cassiterite (SnO2), N incorporated on the O sublattice adjacent to N incorporated on the O sublattice (N(O)–N(O)), charge -1, spin 1/2, about Cs symmetry, nucleus: Sn with 5 O at 2.04 to 2.09 Å and 1 N at 2.10 Å, 2.1 Å from the atom with the most spin by r²SCAN on HSE06 geometries → net spin on the atom (in its Voronoi cell) -0.006 electrons
Cu_2 cluster on Si(100)-(2×1) with Cl on both dimer atoms, one apiece, lowest-lying isomer found, unreacted with the support by rev-vdW-DF2 (remark: the same calculation in r2SCAN+rVV10 missed its lab check; an atom lies within the surface; includes the cost of raising sunken adatoms to the surface; rests on an intact structure that is metastable against reacting with the surface) → binding energy per atom against isolated adatoms (positive if bound) 0.32 eV, energy to detach one atom as an isolated adatom 0.63 eV